{"formula": "As-vacancy defect near the interface of pseudomorphically strained In₀.₅Ga₀.₅As on InP(001)", "case": "9.6 Å into the In0.5Ga0.5As from interface 2, at a site bonded to 2 Ga + 2 In, Fermi level at the VBM of In0.5Ga0.5As, against grey As", "xc": "r2SCAN meta-GGA", "remark": "one site in one model; not converged with the cell's size; not checked against measurements", "defect formation energy in charge state -1 [eV]": 3.25}
{"formula": "CC(O)CO on the (100) surface of iridium", "xc": "rev-vdW-DF2", "net Bader charge of the adsorbate [e]": -0.58, "adsorption-induced work function change at a coverage of one adsorbate per 1.19 nm² [eV]": 0.51, "maximum harmonic vibrational wavenumber of the adsorbate [cm^-1]": 1767}
{"formula": "Ge dangling bond (backed by two Ge and one Si) with added F near the interface of SiO2 on relaxed Si0.25Ge0.75(001)", "case": "0.5 Å from interface 2 on the Si₀.₂₅Ge₀.₇₅ side", "xc": "HSE06 hybrid DFT", "remark": "one site in one model", "net spin moment, q = 0 [μB]": 0.00, "nearest-neighbour distance of the F atom (F–Ge), q = 0 [Å]": 1.759, "partial charge of the fluorine atom from intrinsic atomic orbitals, charge state 0 [e]": -0.54}
{"formula": "excess Ag atom dissolved in methylated organosilicate (SiCOH), one –CH3 per Si", "case": "q = 0, ensemble mean over amorphous models, lowest-energy site in each", "xc": "r²SCAN+rVV10 on r²SCAN geometries", "remark": "not checked against measurements; the glass is a bond-switching model", "solution energy with bulk silver as the reference state [eV]": 2.62, "E_sol vs. isolated Ag atom [eV]": -0.55}
{"formula": "the gas-phase reaction CoCp2 + Si(NH2)4 → Co(NH2)Cp + Si(NH2)3(cyclo[CHCHCHCHCH])", "case": "second reactant: a molecular model of an amino group; surface modeled: silicon nitride", "xc": "r²SCAN-D4//ωB97X-D3(BJ)", "remark": "not checked against measurements", "ΔH_rxn at 298 K [kJ mol⁻¹]": 206.9}
{"formula": "amorphous phase of GeSe₂", "case": "reaction Ge-Se + HCl → Ge-Cl + H-Se of one molecule with one Ge-Se bond, site selected for a low-lying product state, Ge–Se distance 2.4 Å, first shell of 4 Se for the attacked Ge and 2 Ge for the leaving Se, Ge–Se–Ge = 79°", "xc": "rev-vdW-DF2 on r²SCAN+rVV10 geometries", "remark": "the same calculation in r2SCAN+rVV10 missed its lab check on reaction energies; a learned potential made the glass", "reaction energy ΔE referenced to the isolated molecule and the bare glass, negative if favorable [eV]": -0.36}
{"formula": "amorphous In-Ga-Zn-O (In:Ga:Zn = 1:2:1)", "case": "O atom (neighbours Zn at 1.87 Å (which has 4 O), Ga at 1.90 Å (3 O), In at 2.04 Å (5 O); 3.27 Å from the defect) at an O vacancy (charge 0; the missing O was bonded to 2 Ga and 1 Zn; nearest metals Zn at 1.6 Å, Ga at 1.7 Å, Ga at 2.3 Å, Ga at 2.8 Å and Zn at 3.7 Å)", "xc": "LAK on r²SCAN geometries", "remark": "such values missed their lab check; a learned potential made the glass", "C_Q (e²qQ/h) of ¹⁷O [MHz]": 5.70, "quadrupolar asymmetry parameter ηQ": 0.41}
{"formula": "α-AlF₃(011̄2) at the hexacoordinated surface site", "case": "reaction Al* + 3 F* + 2 pyridine(g) → Al vacancy + AlF3(py)2(g) (py = pyridine) at a top Al atom (originally bonded to 6 F), surface area of 1.92 nm² per cell", "xc": "rev-vdW-DF2//r²SCAN+rVV10", "remark": "not checked against measurements", "overall reaction energy, normalized per atom removed [eV]": 2.21}
{"formula": "amorphous In-Ga-O with In:Ga = 1:5", "case": "Ga atom (neighbours O at 1.79, 1.88 and 1.90 Å; nearest metal Ga at 2.96 Å; 2.49 Å from the defect) with the most spin in its sphere at an O vacancy holding one H (charge 0; as H on metal; the missing O was bonded to 4 Ga; nearest metals Ga at 1.9 Å, Ga at 2.1 Å, Ga at 2.5 Å, Ga at 2.5 Å and Ga at 2.6 Å)", "xc": "r2SCAN meta-GGA", "remark": "not checked against measurements; a learned potential made the glass; it may ionize in a larger cell; this method's Ga and In couplings were 30 to 70% too small in two measured radicals; the isotropic part lacks core polarization; this form is never the stable one in HSE06", "⁶⁹Ga isotropic hyperfine coupling constant [MHz]": 2521, "principal value of A(⁶⁹Ga) with the smallest magnitude [MHz]": 2445, "intermediate-magnitude ⁶⁹Ga A-tensor principal component [MHz]": 2448, "principal ⁶⁹Ga hyperfine coupling constant of largest magnitude [MHz]": 2670}
{"formula": "amorphous Ga-Zn-O with Ga:Zn = 1:5", "case": "Zn atom (neighbours O at 1.90, 1.94 and 2.01 Å; nearest metal Ga at 2.86 Å; 1.89 Å from the defect) at an O vacancy holding one H (charge 0; as H on metal; the missing O was bonded to 1 Ga and 2 Zn; nearest metals Ga at 1.6 Å, Zn at 1.9 Å, Zn at 1.9 Å, Zn at 2.9 Å and Ga at 3.2 Å)", "xc": "LAK on r²SCAN geometries", "remark": "not checked against measurements; a learned potential made the glass; it may ionize in a larger cell; the isotropic part lacks core polarization; this form is never the stable one in HSE06", "⁶⁷Zn isotropic hf coupling [MHz]": 116, "⁶⁷Zn hyperfine principal value (smallest in magnitude) [MHz]": 107, "principal value of A(⁶⁷Zn) with the second-largest magnitude [MHz]": 109, "principal ⁶⁷Zn HFCC (largest in magnitude) [MHz]": 131}
{"formula": "rutile SnO2", "sg": "P42/mnm", "case": "C on O's site, net spin 1 μB at charge +3 and 0 μB at charge +2", "xc": "DD-r²SCAN + one-dimensional multiphonon theory with HSE06 coupling", "remark": "it has rearranged away from the named sites; the same atoms are lower as another defect; the carrier changes its orbital on the way; one vibration describes it poorly; from an extrapolated curve; other routes probably dominate; such values missed their lab check badly, and real capture can be far faster", "σn (direct multiphonon, 300 K, q = +3) [cm²]": 3.8e-15}
{"formula": "the reaction CH3CH2OH* → CH2CH2OH* + H* on Mo(110) precovered with 2.9 (CH3)3CN per nm²", "case": "1.75 nm² cell", "xc": "harmonic transition-state theory on RPBE//rev-vdW-DF2", "remark": "the reactant is unbound in this method, so this means little", "log10 kf(200 °C) in s⁻¹": -1.5, "log10 kf(300 °C) in s⁻¹": 0.8, "log10 kf(400 °C) in s⁻¹": 2.4}
{"formula": "ferroelectric lithium tantalate", "case": "Ag at an interstitial site (Agᵢ)", "xc": "HSE06 hybrid DFT", "remark": "a lower state may be missing; a less sure level; less sure for a partly filled d or f shell; an unsure finite-size correction; a charge may not be stable; the carriers may be the host's own; the host's gap is unsure; the guest may have taken a host atom's site; this method missed its lab check", "trap level Et − Ev (5+/4+) [eV]": 0.80, "trap depth Ec − Et (5+/4+) [eV]": 4.63}
{"formula": "sapphire (alumina)", "case": "Mg–Si defect pair (MgAl–SiAl), q = +1, S = 1/2, approximately C1 symmetry", "xc": "PBEsol on HSE06 geometries", "combined contribution of all aluminum atoms to the net spin magnetisation [electrons]": -0.01, "combined contribution of all magnesium atoms to the net spin magnetisation [electrons]": 0.00, "combined contribution of all oxygen atoms to the net spin magnetisation [electrons]": 1.00, "combined contribution of all silicon atoms to the net spin magnetisation [electrons]": 0.00}
{"formula": "monoclinic hafnium oxide", "sg": "P2₁/c, #14", "case": "In–Li defect pair (In_Hf–Liᵢ), q = +1, S = 1/2, approximately C1 symmetry", "xc": "PBEsol on HSE06 geometries", "combined contribution of all hafnium atoms to the net spin magnetisation [electrons]": -0.03, "combined contribution of all indium atoms to the net spin magnetisation [electrons]": 0.01, "combined contribution of all lithium atoms to the net spin magnetisation [electrons]": 0.00, "combined contribution of all oxygen atoms to the net spin magnetisation [electrons]": 1.03}
{"formula": "a 4-atom Pd cluster on Pt(111)", "case": "lowest form found, unreacted with the surface", "xc": "DFT (PBEsol)", "remark": "the same calculation in r2SCAN+rVV10 missed its lab check", "Eb = [n E_adatom/slab − E_cluster/slab − (n − 1) E_slab]/n [eV]": 0.25, "adatom detachment energy (one atom, final state an isolated adatom) [eV]": 0.40, "E_f/atom, referenced to the bulk metal [eV]": 0.53, "binding energy per atom relative to free atoms (positive = bound) [eV]": 3.92, "energy to split into supported clusters of 2 and 2 atoms [eV]": 0.61}